Computed values

When the recoil ejection of F from the surface of Cl-passivated Si(111) (one Cl per top-layer Si) after substitution of F for Cl at 7.8 nm⁻² (kick along the outward normal to the F atom, which has 1 F-Si bond to the surface and is outermost, 1.15 nm² cell at 0 K) is calculated with r2SCAN+rVV10 on r2SCAN geometries (remark: the same calculation in r2SCAN missed its lab check on differences between elements' cohesive energies), the frozen-atom removal energy (to take neutral F far away with every atom frozen) is 5.77 eV.
We ran r2SCAN meta-GGA on interstitial fluorine complexed with a hafnium substitutional on silicon (F_i–Hf_Si) in alpha-quartz SiO2 (net spin 1 μB at charge 0 and 0 μB at charge -1, in a metastable form at charge -1) (remark: this method missed its lab check) and found that its transition level above valence band (0/-1) is 1.26 eV and its transition level below conduction band (0/-1) is 5.35 eV.
When a Si atom (bonded to 3 C at 1.86 to 1.88 Å; 2.7 Å from the defect's centre; 0.9 Å into the 4H-SiC from the interface at the Si face (0001) of 4H-SiC) at interstitial H (charge 0; spin moment 1 μB; 1.2 Å into the amorphous SiO2 from the interface at the Si face (0001) of 4H-SiC) in a stack of 4H-SiC with SiO2 films on its polar faces is calculated with r2SCAN ΔSCF on HSE06 geometries (remark: atoms' shifts narrowly missed their lab check; one small model of the interface; the mean of any spin-split line; the frozen core made Si's shifts 12% too large in test molecules), the core-level Si 2p binding-energy shift (relative to the mean line inside the 4H-SiC without the defect) is -0.48 eV.
We ran HSE06 on r2SCAN+rVV10 geometries on a (100) superlattice of anatase TiO2 and SnO2 (3 and 1 cation planes in turn, stress-free) (remark: not checked against measurements) and found that its energy relative to 0.75 anatase TiO2 + 0.25 rutile SnO2 is 114.0 meV per formula unit.
When an Al atom (bonded to 5 O at 1.81 to 1.92 Å; 2.3 Å from the defect's centre; 4.4 Å into the amorphous Al2O3 from the interface at the Ga face (0001) of GaN) at interstitial H (charge +1; 5.3 Å into the amorphous Al2O3 from the interface at the N face (000-1) of GaN) in a stack of Al2O3/GaN(0001) stack is calculated with PBEsol ΔSCF on HSE06 geometries (remark: atoms' shifts narrowly missed their lab check; one small model of the interface; the glass has partly ordered; includes a wider rearrangement of the stack; the frozen core made Al's shifts 12% off in test molecules), the core-level Al 2p binding-energy shift (relative to the mean line inside the amorphous Al2O3 without the defect) is -0.07 eV, the initial-state part of the Al 2p shift (relative to the mean line inside the amorphous Al2O3 without the defect) is -0.06 eV and the final-state (screening) part of the Al 2p shift (relative to the mean line inside the amorphous Al2O3 without the defect) is -0.01 eV.
We ran LAK on r2SCAN geometries on an O atom (bonded to 3 In and 1 Ga; 3.06 Å from the defect) at an O vacancy holding one H (charge -1; as H on metal; the missing O was bonded to 2 In and 2 Ga; nearest metals In at 1.6 Å, In at 2.0 Å, Ga at 2.2 Å, Ga at 3.0 Å and Ga at 3.3 Å) in a-In-Ga-O (cation ratio In:Ga = 2:1) (remark: such values missed their lab check; a learned potential made the glass; it may ionize in a larger cell; metals trap two of the electrons, and in HSE06 such forms are almost never as stable as charge +1; includes a lasting rearrangement of the glass) and found that its quadrupole coupling C_Q of ¹⁷O is 2.86 MHz.
We ran LAK on r2SCAN geometries on an O atom (bonded to 3 Ga at 1.83 to 2.02 Å) in amorphous oxide with a metal composition of In:Ga:Zn = 1:4:1 (defect-free, quenched sample 8) (remark: such values missed their lab check; a learned potential made the glass) and found that its quadrupole coupling C_Q of ¹⁷O is 4.71 MHz.
When the H-N interstitial pair in cubic Rh [#225] (108-site supercell, 4.66 Å apart, sharing no host neighbours, H beside 6 Rh, N beside 6 Rh) is calculated with RPBE on rescaled r2SCAN geometries (remark: not checked against measurements), the binding energy (positive if they attract) is -0.012 eV.
We ran DD-PBE0 on HSE06 geometries on a cobalt substitutional on lanthanum (CoLa) in A-type La2O3 (charge -2, spin 1, about C1 symmetry, nucleus: La with 7 O at 2.36 to 2.74 Å and 1 Co at 3.08 Å, 3.08 Å from the atom with the most spin) and found that its net spin on the atom (in its Voronoi cell) is -0.013 electrons.
We ran harmonic transition-state theory on optB88-vdW//rev-vdW-DF2 on the reaction Ru(EtCp)2* → Ru(cyclo[C(CH2CH3)CCHCHCH])(EtCp)* + H* on Ru(10-15) precovered with 11.8 H per nm² (1.69 nm² cell) (remark: the same calculation in rev-vdW-DF2 missed its lab check on clean surfaces' barriers; may be too fast, as any rise to the separated fragments isn't counted) and found that its log10 of the reaction probability per collision from the gas (300 °C, if the layer doesn't block it) is -0.1.
When Sb on Zn's site in ZnTe [F-43m] (charge +1) is calculated with PBEsol (partly with r2SCAN force constants) + T-matrix (remark: not checked against measurements; the defect's scattering is probably a little low; a charged defect's resonance can depend on the cell's size; from a small supercell, whose images affect the defect strongly), the lowest resonant phonon-scattering frequency (sharp or broad, from the scattering phase shifts) is 0.98 THz.
When a Ga atom (bonded to 5 O at 1.88 to 2.00 Å) (the lower in coupling of 2 such) in Ga2O3 (amorphous) (defect-free, quenched sample 5) is calculated with LAK on r2SCAN geometries (remark: such values missed their lab check; a learned potential made the glass), the quadrupole coupling C_Q of ⁷¹Ga is 19.6 MHz.
We ran r2SCAN-D4/SMD//B3LYP-D4 on the aqueous cleavage of the In-As bond of In(OH)2(H2O)-AsH2 (a cluster model of InAs) by water (4 further explicit waters, in pure water, hydrolysis) (remark: this method missed its lab check; the metal has fewer neighbors than in many solids, so may react far more easily than its film; the metal may hold too few waters; ωB97M-V's barriers on metals are below measured ones) and found that its Gibbs energy barrier at 25 °C (largest rise from the reactants or any minimum reached first) is 90.6 kJ/mol and its log10 of the Eyring rate per bond in s⁻¹ (25 °C, in pure water) is -3.1.
When a single iridium adatom at an A-type step, with its square microfacet, on Ag(111) is calculated with r2SCAN+rVV10 (remark: this method missed its lab check on barriers; the adatom is metastable, as it's lower once it enters or rearranges the surface), the hopping barrier on the upper terrace is 0.089 eV, the hopping barrier along the step's foot is 0.610 eV, the barrier for descending the step by a hop, from its upper edge is 0.803 eV, the Ehrlich-Schwoebel barrier by a hop (descent saddle less terrace saddle) is 0.623 eV, the barrier for descending the step by exchange, from its upper edge is 0.035 eV and the Ehrlich-Schwoebel barrier by exchange (descent saddle less terrace saddle) is -0.145 eV.
We ran r2SCAN meta-GGA on Al on Si's site next to Mg on Si's site in beta-Si3N4 [P63/m] (in its lowest form at each charge) (remark: not checked against measurements) and found that its relaxation volume (charge -1, Fermi level at the valence band top) is 11.4 Å³, its relaxation volume (charge -1, Fermi level at the conduction band bottom) is 9.1 Å³, its slope of the formation energy with tensile biaxial strain in the (001) plane (charge -1, Fermi level at the valence band top) is -388 meV/%, its slope of the formation energy with tensile strain under uniaxial stress along [100] (charge -1, Fermi level at the valence band top, minimum over orientations) is -167 meV/% and its slope of the formation energy with tensile strain under uniaxial stress along [100] (charge -1, Fermi level at the valence band top, maximum over orientations) is -74 meV/%.
When ZrCl4 on Pt(111) precovered with 0.25 ML O in fcc sites, (2×2) cell (coverage 0.94 per nm², intact) is calculated with vdW-DF2 (remark: not checked against measurements; a bond of the surface opens), the adsorption energy (negative if bound) is -1.12 eV.
We ran transition-state theory with Eckart tunneling on ωB97M-V//ωB97X-D3(BJ) on gas-phase abstraction from Ta(CH3)3Cl2 by atomic chlorine to form Ta(CH2)(CH3)2Cl2 and HCl (remark: not checked against measurements; overstated, as the saddle lies below the reactants) and found that its log10 of the rate constant in cm³ molecule⁻¹ s⁻¹ (100 °C, high-pressure limit) is -10.1, its log10 of the rate constant in cm³ molecule⁻¹ s⁻¹ (200 °C, high-pressure limit) is -10.4, its log10 of the rate constant in cm³ molecule⁻¹ s⁻¹ (300 °C, high-pressure limit) is -10.5 and its log10 of the rate constant in cm³ molecule⁻¹ s⁻¹ (400 °C, high-pressure limit) is -10.6.
When Cr on Ti's site in anatase TiO2 [I41/amd] (net spin 2 μB at charge 0 and 3 μB at charge -1) is calculated with HISS (remark: the host also self-traps holes; such values missed their lab check), the vertical emission energy if radiative (hole capture at charge -1) is 0.84 eV and the vertical photoionization energy (hole release from charge 0) is 3.26 eV.
We ran HSE06 on r2SCAN geometries on an O atom (bonded to 1 Ga and 3 Zn; 2.97 Å from the defect) at an O vacancy (charge 0; the missing O was bonded to 1 Ga and 2 Zn; nearest metals Ga at 1.5 Å, Zn at 1.5 Å, Zn at 1.8 Å, Ga at 3.1 Å and Zn at 3.2 Å) in amorphous Ga-Zn oxide (Ga:Zn = 1:5) (remark: such values missed their lab check; a learned potential made the glass) and found that its quadrupole coupling C_Q of ¹⁷O is 3.05 MHz.
We ran optB86b-vdW on r2SCAN geometries on Zr migration by the vacancy mechanism in Ni2Al3 [P-3m1] (on Ni's site, paired with a vacancy of Ni) (remark: not checked against measurements; a lower resting form in this method isn't counted; an upper bound; activation energies built on it missed their lab check) and found that its migration barrier (within the (001) plane) is 2.17 eV, its upper bound on the migration barrier (in all three dimensions) is 2.30 eV and its top of the highest hop in which the guest moves (above the lowest guest-vacancy pair) is 1.34 eV.
When the reaction Al-N + CH3OH → Al-OCH3 + H-N of one molecule with one Al-N bond in amorphous phase of AlN (at one 1.87 Å bond picked as typical, with the attacked Al bonded to 4 N, and the leaving N to 3 Al at angles of 110° and 114° to the bond) is calculated with PBE0-D3(BJ) on r2SCAN+rVV10 geometries (remark: a learned potential made the glass; the molecule splits at another bond first; the attacked bond doesn't fully break), the calculated gap of the cell at Γ (in the product) is 4.58 eV.
When the gas-phase dissociation Zr(NMe2)3(SMe) → Zr(NMe2)3 + SMe is calculated with ωB97M-V//ωB97X-D3(BJ) (remark: not checked against measurements), the bond dissociation energy at 0 K is 3.85 eV.
We ran optB88-vdW//rev-vdW-DF2 on the reaction Si2H6* → 2 SiH3* on Si-terminated PtSi(011) (axes b < a < c) precovered with 3.8 CH3 per nm² (1.58 nm² cell) (remark: the same calculation in rev-vdW-DF2 missed its lab check on clean surfaces' barriers) and found that its activation barrier from the adsorbed reactant is 0.77 eV, its reverse activation barrier from the separately adsorbed products is 2.11 eV, its energy of the transition state relative to the gas-phase reactant is 0.22 eV and its energy of the transition state less that on the clean surface, both relative to the gas is 0.02 eV.
We ran RPBE on a single Zn atom adsorbed at a close-packed step of Ni(100) and found that its energy at the step's foot relative to the terrace is -0.316 eV.
When an oxygen vacancy complexed with a nitrogen substitutional on oxygen (VO–NO) in rutile GeO2 (charge 0, spin 1/2, about C2v symmetry, nucleus: N with 3 Ge at 1.80 to 1.88 Å, part of the defect, 4.37 Å from the atom with the most spin) is calculated with DD-PBE0 on HSE06 geometries (remark: this charge is never the stable one), the isotropic ¹⁴N hyperfine coupling a is 46.1 MHz, the axial ¹⁴N hyperfine coupling b (A∥ = a + 2b) is 3.52 MHz, the quadrupole coupling eQVzz/h of ¹⁴N is -5.39 MHz and the net spin on the atom (in its Voronoi cell) is 0.075 electrons.
We ran r2SCAN with semicore states on an O atom (bonded to 2 In and 1 Ga at 1.84 to 2.18 Å) in a-In-Ga-O (cation ratio In:Ga = 1:1) (defect-free, quenched sample 5) (remark: such values missed their lab check; a learned potential made the glass) and found that its quadrupole coupling C_Q of ¹⁷O is 6.49 MHz.
When the gas-phase reaction MoOCl4 + SiH3OSiOSiH3 → MoO(SiCl(OSiH3)2)Cl3 (second reactant: a molecular model of a twofold Si, which is a silylene; surface modeled: silica) is calculated with r2SCAN-D4//ωB97X-D3(BJ) (remark: not checked against measurements), the activation enthalpy at 298 K (from separated reactants, singlet path) is -60.1 kJ/mol.
We ran GGA-PBEsol on AlN in the flat-layer P6_3/mmc-type hexagonal structure (planarity imposed), with Be on 4.17% and Zr on 4.17% of cation sites (stress-free, one quasi-random Al44Be2Zr2N48 cell) (remark: not checked against measurements) and found that its energy relative to the wurtzite phase is 166.8 meV per formula unit.
When C bound to the Pt vacancy in cubic PtAl2 [#225] is calculated with PBEsol on rescaled r2SCAN geometries (remark: not checked against measurements; the lowest interstitial has a host atom off its site, which may take a high barrier to reach; in the undisturbed crystal it would dissolve less, bind to vacancies more strongly and perhaps move faster), the log10 of the vacancies per host atom needed to trap half of the C (100 °C) is -26.8, the log10 of the vacancies per host atom needed to trap half of the C (400 °C) is -14.7 and the log10 of the vacancies per host atom needed to trap half of the C (800 °C) is -9.1.
We ran PW6B95-D3(BJ)//ωB97X-D3(BJ) on the product complex of the gas-phase protolysis PtF6 + HN(CH3)2 → Pt(N(CH3)2)F5 + HF (triplet) (remark: not checked against measurements; strong spin-orbit coupling is left out) and found that its enthalpy at 298 K relative to the separated reactants is -328.7 kJ/mol.
When Ta(110)-supported Zn6 cluster (lowest form found, unreacted with the surface) is calculated with r2SCAN+rVV10 (remark: this method missed its lab check; a much lower form may have been missed), the binding energy per atom against isolated adatoms (positive if bound) is 0.11 eV, the energy to detach one atom as an isolated adatom is 0.15 eV, the energy per atom relative to the bulk metal is -0.39 eV, the binding energy per atom against free atoms (positive if bound) is 2.08 eV, the energy to split into adsorbed clusters of 4 and 2 atoms is 0.20 eV and the energy to split into adsorbed clusters of 3 and 3 atoms is 0.20 eV.
We ran HSE06 hybrid DFT on a vacant O site near the interface of orthorhombic-phase HfO2(100) on amorphous SiO2 (3.0 Å into the amorphous SiO2 from interface 1, at a site bonded to 2 Si) (remark: one site in one model; a metastable level; this method missed its lab check; includes rebonding) and found that its vertical level above valence band of orthorhombic HfO2 (charge +1 to 0) is 5.55 eV, its relaxation energy after the vertical transition (charge +1 to 0) is 3.71 eV and its mass-weighted displacement ΔQ between the charge states (+1/0) is 11.2 amu^½ Å.